Simulation summary

With r2SCAN, we obtain for substitutional hafnium on the silicon site adjacent to oxygen at an interstitial site in β-Si₃N₄ [P6₃/m] (overall spin moment 1 μB when the defect charge is -1, 0 μB when it is -2, metastable arrangement when it is -2) (remark: one charge is never the lowest (negative U)) a configuration-coordinate difference ΔQ between the q = -1 and q = -2 equilibrium geometries of 2.94 amu^½ Å and a largest atomic displacement between the -1 and -2 charge states of 0.26 Å.
With DD-r²SCAN, we obtain for a vacancy of Si next to interstitial H in α-quartz SiO2 [P3221] (net spin 1 μB at charge -2 and 0 μB at charge -3, in a metastable form at charge -3) (remark: one charge is never the lowest (negative U); an unsure charge correction) a configuration-coordinate difference ΔQ between the q = -2 and q = -3 equilibrium geometries of 13.61 amu^½ Å and a largest atomic displacement between the -2 and -3 charge states of 1.22 Å.